Simulation summary

Compound & Case & Theory & Remark & Result \\
\hline
amorphous HfO2 on amorphous In2O3 & In atom (bonded to 5 O at 2.08 to 2.19 Å; 2.7 Å from the defect's centre; 3.5 Å into the amorphous In2O3 from the interface) at interstitial H (charge +1; 2.1 Å into the amorphous In2O3 from the interface) in a stack & DFT-HSE06 & one small model of the interface & ground-state In partial charge from intrinsic atomic orbitals 1.24 e \\
interfacial Sn in the Mo(110)/two-layer graphene coincidence supercell & one solute atom per 1.12 nm², matched at 16:22 surface cells, rotated by 6.2°, graphene strained by -0.1% and -2.6% & r2SCAN+rVV10 & the same calculation in r2SCAN missed its lab check; an idealized interface, with no sites tried inside the graphene & solute-induced change in the work of separation per solute atom in the Rice-Wang model, solute on the Mo side after fracture (negative = embrittling) -0.90 eV; segregation-induced change in ideal work of fracture per unit area, solute ending up on the Mo fracture surface -0.13 J m-2 \\